* amorphous HfO2 surface at a coverage of 6.7 OH per nm², Se atom (bonded to 2 H, and to Hf of the surface) of intact adsorbed H2Se, coverage 0.84 per nm²: r2SCAN on r2SCAN+rVV10 geometries (remark: one small patch, and a learned potential made the glass) Se Bader charge (ground state) 0.10 e, net Bader charge of the core-ionized selenium atom, core-hole charge included 0.21 e, increase in the adsorbate's Bader electron population with the core hole (an overestimate of the charge transfer) 0.20